Calculated properties

Calculations on HfZrSb [C2/c] with DFT (PBEsol) yield an atomic volume of 21.7 Å³/atom.